First-principles data

crystal & symmetry & theory & result \\
\hline
Ta2Ni2Ru & I4/mmm & r2SCAN & volume per atom 14.0 Å³ per atom \\
orthorhombic ordered Cd$_{0.5}$Zn$_{0.5}$S & Pna2$_{1}$, #33 & a fit to the RPA's screening (on r²SCAN's bands) & inverse screening length 1.25 Å⁻¹ \\